First-principles data

Calculations on the (100) surface of YPt2Si in Pnma (10.9 Å film) with HSE06 yield a work function of 4.77 eV. With HISS+SOC, we obtain for a slab cut parallel to the (100) plane of ScAuAg intermetallic (about 9 Å thick) a work function of 3.93 eV. With MS1, we obtain for a slab cut parallel to the (100) plane of Ir$_{8}$Rh intermetallic (about 8 Å thick ({110} on the underlying cubic axes), with Co for the outermost Ir) a work function of 4.54 eV. Calculations on the (10$\bar{1}$0) face of Y$_{3}$PtPd$_{2}$Sn$_{3}$ intermetallic in P$\bar{6}$2m (12.9 Å film) with r2SCAN yield a work function of 3.17 eV.